Simulation summary

Ge$_2$SeTe, two-dimensional (2D) nanosheet, uniaxial Δa/a$_0$ = +3% at fixed transverse dimensions, with a the shortest lattice vector
functional: MS0
hole mass (harmonic mean over directions): 0.212 m_e
energy relative to the unstrained cell: 3.150 meV/atom
uniaxial stress, positive in tension: 1.196 N/m

Sc4RuCo2Zn (R-3m)
functional: TM
density of states within about 0.2 eV of the Fermi level: 0.589 states/eV per atom

C$_5$H$_7$N$_3$O$_3$ (P2$_1$/c, monoclinic), under an applied pressure of 4 GPa
functional: r²SCAN+D3(BJ)
change in volume: -14.96 %

lanthanum dicarbide (Fm-3m, cubic)
functional: LDA (VWN)
density of states within about 0.2 eV of the Fermi level: 0.917 states/eV per atom
mean Fermi velocity: 4.936 10⁵ m/s

Co$_7$Sn (Fm-3m, cubic), uniaxial strain ∥ [110]: +2.4%
functional: DFT (PBEsol)
density of states within about 0.2 eV of the Fermi level: 1.336 states/eV per atom
spin polarisation near the Fermi level: -68.51 %
largest spin moment on one atom: 1.691 μB
magnetocrystalline anisotropy (positive for an easy axis): -0.005 meV/atom
magnetocrystalline anisotropy per volume (positive for an easy axis): -0.076 MJ/m³
orbital moment of the most magnetic element: 0.073 μB

fcc platinum
functional: EAM (force field)
shear modulus (Hill average): 37.49 GPa
Young's modulus (Hill average): 107.7 GPa
elastic constant C11: 303.6 GPa
elastic constant C12: 273.8 GPa
elastic constant C44: 68.32 GPa
Poisson's ratio (Hill average): 0.437
measured: shear modulus 60.8 GPa (fcc (A1)), Young's modulus 170 GPa (fcc), C11 347 GPa (cubic, single crystal, 298 K), C12 250.7 GPa (fcc, 298 K), C44 76.5 GPa (fcc), Poisson's ratio 0.39

Ba$_4$Ni (Pm-3m, cubic)
functional: DFT-LDA
volume: 40.6 Å³ per atom

CuMg$_2$GaTe$_4$ (I-42m, tetragonal)
functional: MACE-MPA-0 (machine-learned potential)
volume: 31.5 Å³ per atom

Pt2NiAl3 (P-4m2), at 4 GPa
functional: LAK
density of states within about 0.2 eV of the Fermi level: 0.466 states/eV per atom

In$_2$Al$_2$SbAs$_3$ (Cmmm, orthorhombic)
functional: PET-MAD-S 1.6 (machine-learned potential)
bulk modulus: 71 GPa

Ba$_2$PdS (Imma, orthorhombic)
functional: DFT (PBEsol)
formation energy: -1.20 eV per atom

Ni3GeSe4 (Amm2)
functional: r2SCAN meta-GGA
volume: 19.7 Å³ per atom